| compound | space group | system | functional | remark | result |
|---|---|---|---|---|---|
| Cr2CoGe | #216 | indium replacing germanium, substituted fraction x = 1/8 | r²SCAN | doubtful | N(E) within ~0.4 eV of EF 0.512 states/eV per atom; spin polarization near EF 80.43 %; total magnetization of the cell 7.441 μB; maximum atom-resolved spin moment 2.909 μB |
| Zr5Ge3 | #193 | chromium replacing germanium, Cr doping level: 16.7% | HSE12s | - | N(E) within ~0.4 eV of EF 0.491 states/eV per atom |
| WPd12Sn3 | #123 | platinum replacing palladium (site 3 of 5), Pt doping level: 8.33% | LDA | - | N(E) within ~0.4 eV of EF 0.519 states/eV per atom |
| V3PdN | R-3m | O substituting for N, 1 in 7 | r²SCAN | - | N(E) within ~0.4 eV of EF 0.971 states/eV per atom |
| MgCu2-type LaAl2 | - | - | HSE06 | - | N(E) within ~0.4 eV of EF 0.446 states/eV per atom |
| Ta2Mo2SSe6I | #8 | pair arrangement: intermediate | LDA | doubtful: the average over energy may be far from the value at the Fermi level itself, and can even change the other way | N(E) within ~0.4 eV of EF 0.376 states/eV per atom |
| L12 TiPt3 | - | palladium replacing titanium, substituted fraction x = 1/8 | r²SCAN | doubtful | N(E) within ~0.4 eV of EF 0.540 states/eV per atom |
| Mg5GaSn | #123 | zinc replacing gallium, substituted fraction x = 1/8 | HISS | doubtful | N(E) within ~0.4 eV of EF 0.218 states/eV per atom |
| Pt7Ag | #225 | neutral missing silver atom, 32 atoms per supercell | PBEsol | - | N(E) within ~0.4 eV of EF 1.179 states/eV per atom |
| TaPtSi | #62 | - | OFR2 | - | N(E) within ~0.4 eV of EF 0.512 states/eV per atom |
| LaGa2 | #65 | -2.4% biaxial strain in the (11-20) plane | LDA | - | N(E) within ~0.4 eV of EF 0.657 states/eV per atom |
| TaSi2 | #153 | manganese replacing tantalum, substituted fraction x = 1/9 | SCAN+rVV10 | - | N(E) within ~0.4 eV of EF 0.290 states/eV per atom |
| Hf3ZrC3N | Cm | O substituting for N (next to 3 Hf and 3 Zr), 1 in 6 | PBEsol | doubtful: it relaxed to a cell whose proportions differ from the given one's by over 8% | N(E) within ~0.4 eV of EF 0.186 states/eV per atom |
| Sr7Au3 | #186 | barium replacing strontium (site 1 of 3), Ba doping level: 3.57% | PBEsol | - | N(E) within ~0.4 eV of EF 0.814 states/eV per atom |
| Sc4AsS2 | P21/m | Ge substituting for As, 1 in 4 | r²SCAN+D3(BJ) | - | N(E) within ~0.4 eV of EF 0.551 states/eV per atom |
| SnTiS2Se2 | #2 | - | r²SCAN+D3(BJ) | - | N(E) within ~0.4 eV of EF 0.194 states/eV per atom |
| LaPd2Al3 | #191 | - | LDA | - | N(E) within ~0.4 eV of EF 0.492 states/eV per atom |
| SrPdP | #198 | cobalt replacing palladium, substituted fraction x = 1/8 | PBEsol | - | N(E) within ~0.4 eV of EF 0.411 states/eV per atom |
| Zr5Zn2Sn | #69 | - | LDA | - | N(E) within ~0.4 eV of EF 1.340 states/eV per atom |
| CrNiP | #189 | neutral antisite nickel on the chromium sublattice, 27 atoms per supercell | r²SCAN | - | N(E) within ~0.4 eV of EF 0.467 states/eV per atom; spin polarization near EF 12.70 %; total magnetization of the cell 23.61 μB; maximum atom-resolved spin moment 3.044 μB |
| TiMo3Te8 | #187 | neutral missing molybdenum atom (site 2 of 2), 36 atoms per supercell | HSE06 | - | N(E) within ~0.4 eV of EF 0.349 states/eV per atom |
| ordered Zr0.625Ti0.375N | #123 | phosphorus replacing nitrogen (site 2 of 5), P doping level: 6.25% | r²SCAN+SOC | - | N(E) within ~0.4 eV of EF 0.390 states/eV per atom |
| CaNiSi3 | I4mm | neutral Ni vacancy, 25-atom cell | r²SCAN+rVV10 | - | N(E) within ~0.4 eV of EF 0.284 states/eV per atom |
| Ru2CuO6 | #136 | neutral antisite copper on the ruthenium sublattice, 36 atoms per supercell | GAM | - | N(E) within ~0.4 eV of EF 0.627 states/eV per atom |
| WTi5C4Si2 | P3m1 | Ga substituting for Si (next to 6 Ti), 1 in 8 | PBEsol | - | N(E) within ~0.4 eV of EF 0.307 states/eV per atom |
| Rh2AgAu3Zn6 | #107 | - | AM05 | - | N(E) within ~0.4 eV of EF 0.265 states/eV per atom |
| delta-WN | P-6m2 | As substituting for W, 1 in 18 | HSE06 | doubtful: this method may have relaxed the cell to another structure than the given one | N(E) within ~0.4 eV of EF 0.323 states/eV per atom |
| La6In2NO | #225 | tin replacing indium, substituted fraction x = 1/8 | OFR2 | doubtful | N(E) within ~0.4 eV of EF 0.569 states/eV per atom |
| CsKIn2Pb2 | #99 | neutral cesium interstitial, 24 atoms per supercell | r²SCAN+rVV10 | doubtful | N(E) within ~0.4 eV of EF 0.195 states/eV per atom |
| TiMoB4 | P6/mmm | C substituting for B, 1 in 16 | r²SCAN | - | N(E) within ~0.4 eV of EF 0.358 states/eV per atom |
| Pt13Ni3 | Amm2 | neutral Pt vacancy (site 6 of 7), 32-atom cell | HISS | doubtful: the run may have ended in a false, metastable or unconverged electronic or spin state | N(E) within ~0.4 eV of EF 0.454 states/eV per atom; spin polarization near EF -21.79 %; total magnetization of the cell 17.95 μB; maximum atom-resolved spin moment 1.534 μB |
| Ca5Bi3O12 | P-62m | neutral Ca vacancy (9-fold site), 40-atom cell | WC | - | N(E) within ~0.4 eV of EF 0.045 states/eV per atom |